When a Zn atom (bonded to 4 O at 1.94 to 2.05 Å) in amorphous phase of In-Ga-Zn-O with 2:3:1 cation stoichiometry (melt-quench model no. 1, without defects) is calculated with HSE06 on r2SCAN geometries (remark: such values missed their lab check; a learned potential made the glass), the ⁶⁷Zn quadrupole coupling C_Q (eQV_zz/h) is 30.6 MHz.
We ran ωB97M-V//ωB97X-D3(BJ) on the gas-phase dissociative electron attachment e⁻ + OSiMe3 → SiMe3 + O⁻ (parent molecule: trimethylsiloxyl radical) (remark: not checked against measurements) and found that its thermodynamic threshold energy at 0 K is 3.59 eV.
We ran r²SCAN on Pnma Rh2Si(010) with a flat, clean surface (slab supercell with a 80 Å² surface area per side) and found that its first-to-second-layer spacing relaxation, Δd12 (contraction negative) is -1.8 %.
When an O atom (neighbours Ga at 1.83 Å (which has 3 O), Ga at 1.86 Å (4 O), Zn at 2.05 Å (4 O); 2.79 Å from the defect) at an O vacancy (charge +1; the missing O was bonded to 1 Ga and 3 Zn; nearest metals Ga at 1.8 Å, Zn at 2.1 Å, Zn at 2.2 Å, Zn at 2.2 Å and In at 2.9 Å) in amorphous phase of In-Ga-Zn-O with 1:1:2 cation stoichiometry is calculated with r²SCAN (remark: a learned potential made the glass; it may ionize in a larger cell; this form is never the stable one in HSE06), the integrated s spin density within the atom's PAW sphere is 0.006 electrons and the on-site p spin magnetisation within the PAW radius is 0.053 electrons.
When an O atom (bonded to 1 Ga and 2 Zn; 3.48 Å from the defect) at an O vacancy (charge +2; the missing O was bonded to 1 In and 3 Zn; nearest metals In at 2.2 Å, Zn at 2.3 Å, Zn at 2.4 Å, Zn at 2.5 Å and Ga at 3.6 Å) in low-density amorphous InGaZnO₄ (5.24 g/cm³) is calculated with HSE06 on r2SCAN geometries (remark: such values missed their lab check; a learned potential made the glass; includes a lasting rearrangement of the glass), the ¹⁷O C_Q is 4.95 MHz.
We ran r2SCAN + one-dimensional multiphonon theory with HSE06 coupling on a Si-on-N antisite defect paired with a N-site vacancy in β-Si₃N₄ (N sites with 3 Si ligands, mean bond length 1.73 Å, and 3 Si ligands, mean bond length 1.74 Å, net spin moment 0 μB when the charge is +2 and 1 μB when it is +1, metastable geometry at charge +2) (remark: depends on where the coupling is taken; such values missed their lab check badly, and real capture can be far faster) and found that its direct multiphonon-emission cross section for valence-band hole capture at 300 K, q = +1 is 1.2e-18 cm².
We ran r2SCAN on HSE06 geometries on a Si interstitial in quartz (SiO₂) in No. 154 (charge +3, spin 1/2, about C1 symmetry, nucleus: Si with 4 O at 1.58 to 1.79 Å, part of the defect, 3.64 Å from the atom with the most spin) (remark: this charge is never the stable one; the isotropic part lacks core polarization) and found that its isotropic ²⁹Si hyperfine parameter A_iso is -9.54 MHz and its ²⁹Si dipolar hyperfine coupling T (A∥ = a_iso + 2T) is -1.23 MHz.
We ran r2SCAN+rVV10 on one He atom in hydrogenated amorphous carbon (a-C:H) with 36% H (modelled as C96H54) (at one cell's lowest site, centred 2.77 Å from the nearest atom of the undisturbed glass, closest contact He to H 2.77 Å) (remark: not checked against measurements; the glass is a bond-switching model) and found that its solution energy E_sol (gas-phase reference, negative = bound) is -0.04 eV and its ZPE correction to the solution energy is 0.01 eV.
When the CH₂CHCHCH₂ + O → CH₂CHCCH₂ + OH reaction with all species adsorbed on Ir(111) is calculated with harmonic transition-state theory on RPBE//rev-vdW-DF2 (remark: a lower path, on which other bonds change too, may exist), the log10 of the forward rate constant in s⁻¹ at 200 °C, per site at unit coverages is -3.0, the log10 of the forward rate constant in s⁻¹ at 300 °C, per site at unit coverages is -0.2, the log10 of the forward rate constant in s⁻¹ at 400 °C, per site at unit coverages is 1.8 and the log10 of the backward rate constant in site⁻¹ s⁻¹ at 300 °C and unit coverages is -1.3.
We ran LDA on rutile-type TiO₂ with 2 substitutional Ga on the Ti sublattice and 1 vacancy on the O sublattice per 8-formula-unit cell (lowest-energy configuration found, (101) film coherently strained to IrO₂, space group P1, ideal rutile axes) (remark: the same calculation in r2SCAN+rVV10 missed its lab check; for one orientation of the dopants; r2SCAN+rVV10 missed a lab check of how strain shifts anatase's soft mode; undoped rutile TiO2 comes out much too soft) and found that its soft-mode frequency along the a axis is 61 cm⁻¹, its b-axis soft-mode frequency is 61 cm⁻¹, its frequency of the c-polarised soft phonon is 141 cm⁻¹, its soft-mode fraction of the ionic dielectric constant along a is 0.20, its soft-mode share of the b-axis lattice permittivity is 0.17 and its proportion of the ionic dielectric response along c arising from the soft phonon is 0.12.
When the reaction AlCpCl* → Al(Cp)* + Cl* on Al-terminated γ-TiAl(110) is calculated with r2SCAN+rVV10//rev-vdW-DF2 (remark: this method puts whole depositions too far uphill; the slab's lower magnetic state isn't used), the reaction energy with each species adsorbed separately is 0.21 eV.
We ran DD-PBE0 on amorphous indium gallium oxide (In:Ga = 2:1 in atomic ratio) with interstitial oxygen (EF = E_CBM, μ_O = ½E(O₂), peroxide site, bond lengths at q = 0: O(1)–Ga 1.86 Å, O(1)–In 2.17 Å, O(2)–In 2.22 and 2.52 Å) (remark: a learned potential made the glass; not checked against measurements, and a related check on crystals missed; one site in one model) and found that its formation energy in charge state 0 is 0.95 eV.
We ran PBEsol ΔSCF on r2SCAN geometries on the H interstitial paired with the N interstitial in m-HfO₂ (charge +2, atom: Hf with 7 O at 2.02 to 2.25 Å, 1 H at 2.38 Å and 1 N at 2.45 Å, 2.4 Å from the defect) (remark: such values missed their lab check, which had only other elements; the frozen core may make Hf's shifts 10 to 20% too large) and found that its binding-energy shift of the Hf 4f photoemission peak from its position in the defect-free material is 0.68 eV.
When the gas-phase dissociative electron attachment e⁻ + SiEt2Cl → SiEt2 + Cl⁻ is calculated with ωB97M-V//ωB97X-D3(BJ) (remark: not checked against measurements), the thermodynamic threshold energy at 0 K is 0.13 eV.
We ran r²SCAN on P-site N in zinc-blende AlP in No. 216 and found that its Bader charge of the N atom in charge state 0 is -2.43 e.
We ran r2SCAN ΔSCF on r2SCAN+rVV10 geometries on a C atom (bonded to H and 2 C, and to Si of the surface) of intact adsorbed RuCp2 on pristine p(2×2)-reconstructed Si(100) with buckled dimers (surface coverage 0.85 nm⁻²) (remark: its lab check passed, but had no case like this; partly dissociated, with a bond stretched by over 18%) and found that its C 1s binding energy (referenced to the vacuum level of the adsorbate-free surface, calibrated to one measured line) is 289.20 eV.
We ran optB88-vdW//rev-vdW-DF2 on CH3C(C)CH adsorbed on W(110) (remark: the same calculation in rev-vdW-DF2 missed its lab check) and found that its ΔEf [CH₄(g)/H₂(g) reference] is 2.39 eV.
When the Cu vacancy on Al/Cu-terminated C2/m CuAl(20-1) (top atoms shifted to the lowest form found in the cut's own cell, cell with β = 125°) is calculated with r²SCAN (remark: this method missed its lab check on pure metals' adatoms; a lower path may exist; this form of the face wouldn't be stable in equilibrium), the migration barrier across [01̄0] is 1.64 eV.
We ran harmonic transition-state theory on optB88-vdW//rev-vdW-DF2 on Ta(NH₃)Br* → Ta(NH₂)Br* + H* on the N-terminated ε-TaN(101̄1) surface (remark: the same calculation in rev-vdW-DF2 missed its lab check on barriers) and found that its log10 of the rate constant of the forward reaction in s⁻¹ at 200 °C is 7.0, its log10 of the rate constant of the forward reaction in s⁻¹ at 300 °C is 7.9, its log10 of the rate constant of the forward reaction in s⁻¹ at 400 °C is 8.5 and its log10 of the backward rate constant in site⁻¹ s⁻¹ at 300 °C and unit coverages is -5.7.
When wurtzite-type AlN with boron substituted on 12.5% and gadolinium on 12.5% of the cation sites (zero stress, one Al₃₆B₆Gd₆N₄₈ special quasirandom structure (SQS)) is calculated with r2SCAN+rVV10, the volumetric mass density is 4.214 g/cc, the effective polar phonon frequency perpendicular to c is 575 cm⁻¹ and the effective frequency of polar phonons polarised along c is 552 cm⁻¹.
We ran LDA on wurtzite Al₀.₆₇Sc₀.₃₃N doped with 8.33% Ga on the cation sites ((0001) film, in-plane biaxial strain 0%, a single quasi-random Al₂₈Sc₁₆Ga₄N₄₈ configuration) (remark: not checked against measurements) and found that its √(C33^D/ρ) is 8.27 km/s.
We ran r2SCAN with semicore states on an In atom (bonded to 5 O at 2.06 to 2.31 Å) in amorphous indium zinc oxide with an atomic In:Zn ratio of 1:1 (melt-quench model no. 4, without defects) (remark: such values missed their lab check, which had only other elements; a learned potential made the glass) and found that its nuclear quadrupole interaction constant C_Q(¹¹⁵In) is 219 MHz.
When the etch step (*Ge)2GeCl2 → the surface without it + GeCl2(g) (GeCl2 leaving; once the site has reacted with 1 Cl2) on Si₀.₅Ge₀.₅(100)-(2×1) with its dimer atoms each bearing one Cl (at a site where one Ge atom starts bonded to Cl at 2.14, Cl at 2.25, Ge at 2.43, Ge at 2.53 Å, 1.22 nm² cell) is calculated with r2SCAN+rVV10 (remark: not checked against measurements; includes the strain of a crowded layer; one random arrangement of the alloy), the reaction energy with the adsorbed products as the final state is 0.49 eV.
When the reaction [C2H5S]* + HfCl4 → Cl* + [C2H5S]HfCl3 at a full inhibitor layer of diethyl sulfide (bound by Et2S → C2H5S* + C2H5*; 2.5 per nm²) on Ru(0001) (clean surface) (surface cell area 1.57 nm², p = 10 Pa) is calculated with transition-state theory on optB88-vdW//r2SCAN+rVV10 (remark: not checked against measurements; from a constrained structure, not a true saddle; the products lie above the transition state; with estimated vibrations), the kB T² d ln k/dT for the reaction from the adsorbed state at 250 °C is 1.86 eV, the lg(k/s⁻¹) for the reaction starting from the adsorbed state, 250 °C is -4.8 and the log10 of the reaction probability at 250 °C is -8.0.